Simulation summary

Q: What does EAM (force field) give for Ta₈Mo (I4/mmm, tetragonal) (remark: without LO-TO splitting)?
A: The highest optical phonon frequency at Γ is 181 cm-1.

Task: estimate the HSE06 result for zircon-type dysprosium orthovanadate.
Answer: maximum spin magnetic moment on a single atom 4.940 Bohr magnetons
When it is measured, the ordered moment is 9 μB (for Dy, 1.85 K).

Q: What does r2SCAN give for Cu₂SnBi (P3̄m1, trigonal)?
A: The volume per atom is 20.0 Å³ per atom.

Task: estimate the PBEsol result for the Sb_Sn defect in Pt₉ZnSn₂ (P4/mmm, tetragonal) (site fraction 1/8).
Answer: DOS within ~0.4 eV of EF 0.501 states/eV per atom

Task: estimate the AM05 result for Pt2PdNi5 (R3m).
Answer: DOS within ~0.4 eV of EF 1.496 states/eV per atom, near-EF spin polarization -58.86 % and maximum spin magnetic moment on a single atom 0.748 Bohr magnetons

Task: estimate the r2SCAN result for CoPtGe4 (R-3m).
Answer: DOS within ~0.2 eV of EF 0.235 states/eV per atom

Q: What does AM05 give for Fe substituting for Pt in Li2PtH6 (Fm-3m) (1 in 8)?
A: The substitution energy E_sub is 3.48 eV.

Q: What does optPBE-vdW give for the (110) surface of RuIrO4 (I41md) (4.5 Å film) (remark: doubtful: it includes the strain energy of another functional's geometry)?
A: The surface energy is 1.87 J/m^2.

Task: estimate the r2SCAN result for copper cadmium germanium sulfide (Cu₂CdGeS₄) (I4̄2m, tetragonal).
Answer: a 5.499 Å and c 10.47 Å

Q: What does r2SCAN give for the (100) surface of CaZnGa₃ (I4mm, tetragonal) (8.3 Å thick film)?
A: The surface energy is 0.91 J/m^2.

Task: estimate the EV93 result for Ti₄TaAl₅ (P4/mmm, tetragonal).
Answer: DOS within ~0.2 eV of EF 0.809 states/eV per atom

Q: What does PBEsol+DMFT give for the (100) surface of FePt₈ (I4/mmm, tetragonal) (8.3 Å thick film)?
A: The largest persistent d-electron local moment in the paramagnet is 2.973 Bohr magnetons and the largest equal-time local magnetic moment of any d shell is 3.103 Bohr magnetons.